Computed values

- RbNaTl2Si2 (P4mm): DFT (LDA) (remark: doubtful: it includes the strain energy of another functional's geometry) formation enthalpy 0.2 eV atom⁻¹
- KYS2 (P-3m1, No. 164): DFT (LDA) formation enthalpy -2.0 eV atom⁻¹
- BaMgBiBr (R-3m, No. 166): DFT-HSE06 formation enthalpy -1.4 eV atom⁻¹
- CaCdSe2 (R-3m, No. 166): SevenNet-l3i5 (machine-learned potential) formation enthalpy -1.2 eV atom⁻¹
- CaLiBi (I4/mmm, No. 139): DFT-r2SCAN formation enthalpy -0.8 eV atom⁻¹
- Fe4PtNi (Cmmm, No. 65): DFT-r2SCAN formation enthalpy -0.1 eV atom⁻¹
- BaAu2BAs (I4mm, No. 107): DFT-r2SCAN formation enthalpy -0.3 eV atom⁻¹
- V4Ir6AlIn (I4/mmm, No. 139): DFT-PBEsol formation enthalpy -0.5 eV atom⁻¹
- Br2ICl (C2/m, No. 12): r2SCAN+D3(BJ) formation enthalpy -0.3 eV atom⁻¹
- LaRu2Ga3 (P6/mmm, No. 191): DFT-r2SCAN formation enthalpy -0.5 eV atom⁻¹
- Cu2ZrSe3 (C2/m, No. 12): DFT-PBEsol formation enthalpy -0.8 eV atom⁻¹
- Cd2InPN4 (Pmn21): PBEsol+D3(BJ) (remark: doubtful: it includes the strain energy of another functional's geometry) formation enthalpy -0.2 eV atom⁻¹
- Hf6VMoSi4 (C2/m, No. 12): r2SCAN+rVV10 (remark: doubtful: it includes the strain energy of another functional's geometry) formation enthalpy -0.5 eV atom⁻¹
- AuZrAsO5 (C2/c): DFT-HSE06 formation enthalpy -1.8 eV atom⁻¹
- CaAg5Ga (I-4m2, No. 119): DFT (LDA) formation enthalpy -0.2 eV atom⁻¹
- NbGeAs (P4/nmm): rSCAN formation enthalpy -0.5 eV atom⁻¹